Simulation summary

Formula  Case  Method  Remark  Result
amorphous InGaZnO4 (cooled at 3 K/ps)  O atom (bonded to 2 In and 2 Ga at 1.91 to 2.23 Å), defect-free, quenched sample 1  r2SCAN with semicore states  such values missed their lab check; a learned potential made the glass  quadrupole coupling C_Q of ¹⁷O -2.02 MHz
amorphous In-Zn mixed oxide with a molar In-to-Zn ratio of 1:5  O atom (bonded to 4 Zn; 3.90 Å from the defect) at an O vacancy (charge +2; the missing O was bonded to 4 Zn; nearest metals Zn at 1.7 Å, Zn at 2.1 Å, Zn at 2.9 Å, Zn at 2.9 Å and Zn at 3.0 Å)  LAK on r2SCAN geometries  such values missed their lab check; a learned potential made the glass  quadrupole coupling C_Q of ¹⁷O 1.81 MHz
amorphous In-Ga-Zn oxide (In:Ga:Zn = 1:3:2)  O atom (bonded to 1 Ga and 3 Zn; 2.30 Å from the defect) at interstitial H (charge +1; as a hydroxyl; nearest metals Ga at 2.3 Å, Zn at 2.4 Å, Zn at 2.7 Å, Zn at 2.7 Å and Ga at 3.2 Å)  r2SCAN  such values missed their lab check; a learned potential made the glass  quadrupole coupling C_Q of ¹⁷O 2.76 MHz; field-gradient asymmetry η 0.33
amorphous In-Ga-Zn-O (In:Ga:Zn = 10:1:1)  O atom (bonded to 3 In; 3.37 Å from the defect) at an O vacancy (charge 0; the missing O was bonded to 4 In; nearest metals In at 2.0 Å, In at 2.0 Å, In at 2.5 Å, In at 3.0 Å and Zn at 3.4 Å)  LAK on r2SCAN geometries  such values missed their lab check; a learned potential made the glass; it may ionize in a larger cell  quadrupole coupling C_Q of ¹⁷O 4.44 MHz
amorphous In-Ga mixed oxide with a molar In-to-Ga ratio of 1:1  O atom (bonded to 2 In and 1 Ga; to 3 In and 1 Ga without the defect; 3.78 Å from the defect) at interstitial H (charge -1; as a hydroxyl; nearest metals Ga at 2.4 Å, In at 2.6 Å, In at 2.7 Å, Ga at 2.8 Å and Ga at 2.9 Å)  r2SCAN  such values missed their lab check; a learned potential made the glass; the structure isn't a minimum in HSE06; metals trap two of the electrons, and in HSE06 such forms are almost never as stable as charge +1; includes a lasting rearrangement of the glass; the sign means little, as η is near 1  quadrupole coupling C_Q of ¹⁷O -2.81 MHz; field-gradient asymmetry η 0.96
amorphous In-Ga-Zn-O (In:Ga:Zn = 4:1:1)  O atom (of a hydroxyl; neighbours In at 2.17 Å (which has 5 O), In at 2.24 Å (6 O), In at 2.33 Å (6 O); H at 0.977 Å; 0.98 Å from the defect) at interstitial H (charge +1; as a hydroxyl; nearest metals In at 2.5 Å, In at 2.6 Å, In at 2.8 Å, Ga at 3.1 Å and In at 3.1 Å)  LAK on r2SCAN geometries  such values missed their lab check; a learned potential made the glass  quadrupole coupling C_Q of ¹⁷O -6.32 MHz; field-gradient asymmetry η 0.39
amorphous In-Ga-Zn-O (In:Ga:Zn = 3:1:2)  O atom (bonded to 3 In and 1 Zn at 1.93 to 2.25 Å), melt-quench model no. 3, without defects  r2SCAN  such values missed their lab check; a learned potential made the glass  quadrupole coupling C_Q of ¹⁷O 2.90 MHz; field-gradient asymmetry η 0.14
amorphous In-Ga-Zn-O (In:Ga:Zn = 5:1:6)  O atom (bonded to 3 In and 1 Zn at 2.06 to 2.27 Å), melt-quench model no. 1, without defects  r2SCAN with semicore states  such values missed their lab check; a learned potential made the glass  quadrupole coupling C_Q of ¹⁷O -1.04 MHz